Formula	Symmetry	Case	Method	Remark	Result
TaHfSe4	P-3m1, No. 164	-	LDA	-	density of states within about 0.4 eV of the Fermi level 0.360 states/eV per atom
Sn3Ti5	P63/mcm, No. 193	lanthanum at the titanium position (LaTi) (15-fold site), site fraction 1/20	HSE06	-	density of states within about 0.4 eV of the Fermi level 0.540 states/eV per atom
CoCaSb2	P4/nmm, No. 129	-	r2SCAN	-	density of states within about 0.4 eV of the Fermi level 0.535 states/eV per atom; spin polarisation near the Fermi level -8.67 %; largest spin moment on one atom 1.040 μB
ordered Sn0.125Ge0.875	C2/m, No. 12	neutral germanium on the tin site (GeSn), 32-atom simulation cell	OFR2	-	density of states within about 0.4 eV of the Fermi level 0.045 states/eV per atom
scandium monotelluride (11-20)	P63/mmc, No. 194	8.1 Å slab	PBEsol	-	density of states within about 0.4 eV of the Fermi level 0.907 states/eV per atom
CuAuBa2	Pmc21, No. 26	palladium at the gold position (PdAu), site fraction 1/8	r²SCAN+D3(BJ)-ATM+SOC	-	density of states within about 0.4 eV of the Fermi level 0.646 states/eV per atom
CuY3Mg3Si2	P-62m, No. 189	hafnium at the yttrium position (HfY), site fraction 1/9	PBEsol	-	density of states within about 0.4 eV of the Fermi level 0.430 states/eV per atom
Cu2Au4Ni	I4/mmm, No. 139	neutral gold on the nickel site (AuNi), 28-atom simulation cell	LDA	-	density of states within about 0.4 eV of the Fermi level 0.418 states/eV per atom
Ga3VNb4	I4/mcm, No. 140	-	PBEsol	-	density of states within about 0.4 eV of the Fermi level 0.713 states/eV per atom; shear modulus (Hill average) 95.47 GPa; Young's modulus (Hill average) 243.6 GPa; elastic constant C11 331.1 GPa; elastic constant C12 115.9 GPa; elastic constant C13 104.0 GPa
antiperovskite Sc3InN	Pm-3m	Sr substituting for In, 1 in 8	WC	-	density of states within about 0.4 eV of the Fermi level 0.710 states/eV per atom
titanium disilicide	P3212, No. 153	tin at the titanium position (SnTi), site fraction 1/9	HSE03	-	density of states within about 0.4 eV of the Fermi level 0.310 states/eV per atom
CoPt4	I4/m, No. 87	-	PBEsol	-	density of states within about 0.4 eV of the Fermi level 1.330 states/eV per atom; spin polarisation near the Fermi level -25.74 %; largest spin moment on one atom 1.950 μB
ZrTi5C6	P-3m1	V substituting for Ti (site 1 of 3), 5% V	PBEsol	-	density of states within about 0.4 eV of the Fermi level 0.186 states/eV per atom
Hf8C3N2	C2/m, No. 12	-	rev-vdW-DF2	-	density of states within about 0.4 eV of the Fermi level 0.390 states/eV per atom
Au11AgNb4	Cm, No. 8	widely separated impurity pair	HSE06	-	density of states within about 0.4 eV of the Fermi level 0.462 states/eV per atom
Al5InCaBa4	P-6m2, No. 187	-	r2SCAN	-	density of states within about 0.4 eV of the Fermi level 0.556 states/eV per atom
Ag7Cu	Fm-3m	Zn substituting for Cu, 1 in 4	SCAN+rVV10	-	density of states within about 0.4 eV of the Fermi level 0.259 states/eV per atom
Co7Rh4Ru3	P3m1, No. 156	manganese at the cobalt position (MnCo) (site 1 of 7), 14.3% Mn doping	HSE06	-	density of states within about 0.4 eV of the Fermi level 0.531 states/eV per atom; spin polarisation near the Fermi level 2.15 %; net spin moment of the cell 19.21 μB; largest spin moment on one atom 3.636 μB
InCuAu14	Amm2, No. 38	neutral vacancy on the gold sublattice (VAu) (site 4 of 7), 32-atom simulation cell	r2SCAN	-	density of states within about 0.4 eV of the Fermi level 0.282 states/eV per atom
AgPd2Y4	R-3m, No. 166	cobalt at the palladium position (CoPd), site fraction 1/8	HSE06	-	density of states within about 0.4 eV of the Fermi level 0.650 states/eV per atom
Pt3Sn2SSe9	P3m1, No. 156	neutral vacancy on the selenium sublattice (VSe) (site 3 of 9), 45-atom simulation cell	rVV10	-	density of states within about 0.4 eV of the Fermi level 0.270 states/eV per atom
BiPd3Ca2	R-3m, No. 166	-	r²SCAN+SOC	-	density of states within about 0.4 eV of the Fermi level 0.439 states/eV per atom
RuLa2Ca	C2/m, No. 12	-	PBEsol	-	density of states within about 0.4 eV of the Fermi level 0.841 states/eV per atom
Ru7Hf4Ge6	Im-3m, No. 229	-	LDA	-	density of states within about 0.4 eV of the Fermi level 0.581 states/eV per atom
Sn2InAu4	Pbam, No. 55	-	MS1	doubtful	density of states within about 0.4 eV of the Fermi level 0.301 states/eV per atom
In2GaTe2Se	I4mm	-	r2SCAN	-	density of states within about 0.4 eV of the Fermi level 0.413 states/eV per atom
TaZr2Ge6	C222, No. 21	-	optB86b-vdW	-	density of states within about 0.4 eV of the Fermi level 0.337 states/eV per atom
Mo14WTa	P4/mmm, No. 123	hafnium at the molybdenum position (HfMo) (site 3 of 5), site fraction 1/28	HSE06	-	density of states within about 0.4 eV of the Fermi level 0.388 states/eV per atom
magnesium silicide	Pnma, No. 62	gallium at the silicon position (GaSi), site fraction 1/16	HISS	-	density of states within about 0.4 eV of the Fermi level 0.156 states/eV per atom
Pt2TiSe3Te3	P3m1, No. 156	-	r²SCAN+D3(BJ)-ATM	-	density of states within about 0.4 eV of the Fermi level 0.387 states/eV per atom; spin polarisation near the Fermi level 37.95 %; largest spin moment on one atom 0.366 μB
SnScTe	P4/nmm, No. 129	-	LDA	-	density of states within about 0.4 eV of the Fermi level 0.505 states/eV per atom
niobium monoxide	Pm-3m, No. 221	sulfur at the oxygen position (SO), site fraction 1/12	r2SCAN	-	density of states within about 0.4 eV of the Fermi level 0.382 states/eV per atom